{"formula": "MgTe (magnesium telluride)", "sg": "P-3m1", "case": "(01-12) slab", "xc": "r2SCAN+rVV10", "remark": "perhaps lowered by a distortion", "surface formation energy [J/m²]": 0.06}
{"formula": "GaZnMn6Nb6Si4", "sg": "P3", "case": "(10-10) slab", "xc": "r2SCAN meta-GGA", "surface formation energy [J/m²]": 2.23}
{"formula": "GaCu3O3", "sg": "P1", "xc": "r2SCAN meta-GGA", "density [g/cm3]": 6.66, "decomposition energy (negative if stable) [meV/atom]": 37, "E_coh [eV per atom]": 4.34, "density of states at the Fermi level [per eV per atom]": 0.07}
{"formula": "AlCuLa2O6", "sg": "R-3", "case": "(10-14) slab", "xc": "r2SCAN+U", "surface formation energy [J/m²]": 1.32}
{"formula": "MoAlNd2O6", "sg": "P21/c", "case": "(11-3) slab", "xc": "r2SCAN meta-GGA", "surface formation energy [J/m²]": 1.50}
{"formula": "Bi6ZnNa", "sg": "R3m", "xc": "r2SCAN+rVV10", "magnetization M [μB/atom]": 0.00}
{"formula": "MnZrGeN3", "sg": "P1", "xc": "r2SCAN meta-GGA", "E_form [eV per atom]": -0.85}
{"formula": "SrCuAsF7", "sg": "P-1", "xc": "r2SCAN meta-GGA", "calculated E_gap [eV]": 1.46}
{"formula": "MnFeGa2", "sg": "R-3m", "xc": "r2SCAN meta-GGA", "magnetization M [μB/atom]": 0.00}
{"formula": "Ni4NbTi5", "sg": "P4/m", "case": "(120) slab, NM calculation", "xc": "r2SCAN meta-GGA", "surface formation energy [J/m²]": 2.17}
{"formula": "ZnCN2", "sg": "I-4m2", "xc": "r2SCAN+rVV10", "density [g/cm3]": 3.42, "E_coh [eV per atom]": 4.91}
{"formula": "Li2SiF6 (lithium silicofluoride)", "sg": "P321", "case": "(11-20) slab", "xc": "r2SCAN meta-GGA", "surface formation energy [J/m²]": 0.37}
{"formula": "Co3MnMgGe", "sg": "P63mc", "case": "(10-10) slab", "xc": "r2SCAN+rVV10", "workfunction [eV]": 4.47}
{"formula": "Ni7Ca2Ba10K2O27", "sg": "C2", "xc": "r2SCAN meta-GGA", "V/N [Å3/atom]": 14.6}
{"formula": "Ga2AlSbTe6", "sg": "C2/m", "xc": "r2SCAN+rVV10", "E_form [eV per atom]": -0.30}
{"formula": "CuBiSb2", "sg": "P-3", "xc": "r2SCAN+rVV10", "density [g/cm3]": 7.94, "decomposition energy (negative if stable) [meV/atom]": 30, "E_coh [eV per atom]": 3.04, "density of states at the Fermi level [per eV per atom]": 0.27}
{"formula": "Si2Sb3", "sg": "Cmce", "xc": "r2SCAN+rVV10", "magnetization M [μB/atom]": 0.00}
{"formula": "P4S10 (phosphorus(V) sulfide)", "sg": "Cc", "xc": "r2SCAN+D4", "V/N [Å3/atom]": 29.4}
{"formula": "Hg2OS", "sg": "P-1", "xc": "r2SCAN+rVV10", "magnetization M [μB/atom]": 0.00}
{"formula": "Pt2PdNi3", "sg": "P4/mmm", "xc": "r2SCAN meta-GGA", "E_form [eV per atom]": -0.08}
{"formula": "AlBO3 (aluminium orthoborate)", "sg": "C2/c", "xc": "diffusion Monte Carlo on cohesion (with LDA's fixed nodes)", "atomisation energy per atom calculated with diffusion QMC [eV per atom]": 6.56}
{"formula": "TiMo4S8", "sg": "F-43m", "xc": "r2SCAN meta-GGA", "magnetization M [μB/atom]": 0.00}
{"formula": "6H-BaOsO3", "sg": "P63/mmc", "xc": "r2SCAN meta-GGA", "remark": "the magnetic order is undecided", "maximum on-site magnetic moment [μ_B]": 0.93, "spontaneous magnetization [T]": 0.21, "abs((N_↑ − N_↓)/(N_↑ + N_↓)) at E_F [%]": 23, "energy of the lowest non-ferromagnetic order relative to the ferromagnetic state [meV per magnetic atom]": 4}
{"formula": "chalcopyrite MgGeSb2", "xc": "r2SCAN meta-GGA", "calculated E_gap [eV]": 0.68}
{"formula": "NbCr4C3", "sg": "R-3m", "case": "u: 5.2, double counting: fixed, bands: pbesol, kelvin: 600", "xc": "PBEsol+DMFT at 600 K with U = 5.2 eV and a fixed double counting", "percentage of magnetic-ion-derived states at the poorer edge of the DMFT gap E_g, reported as 0 if E_g is zero or set by a wide band [%]": 0.00}
{"formula": "LaNi2NO5", "sg": "P-1", "xc": "r2SCAN+U", "maximum on-site magnetic moment [μ_B]": 1.66, "energy of the lowest non-ferromagnetic order relative to the ferromagnetic state [meV per magnetic atom]": -104}
{"formula": "Zr3Nd2N3", "sg": "C2/m", "xc": "r2SCAN meta-GGA", "V/N [Å3/atom]": 17.2}
{"formula": "AgCaSe2", "sg": "Cm", "xc": "r2SCAN meta-GGA", "E_form [eV per atom]": -1.19}
{"formula": "WTiO5", "sg": "I4/m", "xc": "r2SCAN+rVV10", "magnetization M [μB/atom]": 0.00}
{"formula": "FeB-type thorium monosilicide", "xc": "r2SCAN meta-GGA", "compression modulus [GPa]": 98}
{"formula": "Ga2MoSe6", "sg": "P1", "xc": "r2SCAN+rVV10", "maximum on-site magnetic moment [μ_B]": 0.13, "spontaneous magnetization [T]": 0.00, "abs((N_↑ − N_↓)/(N_↑ + N_↓)) at E_F [%]": 68, "energy of the lowest non-ferromagnetic order relative to the ferromagnetic state [meV per magnetic atom]": 20}
{"formula": "SnMgSiO5", "sg": "Pnma", "xc": "r2SCAN+rVV10", "calculated E_gap [eV]": 3.07}